Simulation summary

compound  space group  theory  modulus of rigidity (Hill average) [GPa]  isotropic Young's modulus in the Voigt–Reuss–Hill (VRH) scheme [GPa]  frequency of the highest optical mode at Γ in the computed cell [1/cm]  E_mix (ref. H2CdO2 and H2MgO2, both P-3m1) [meV per atom]  Poisson's ratio ν_H in the Hill approximation
H4MgCdO4  C2/m  PBE+D3(BJ)  30.54  76.98  3728  13.38  0.260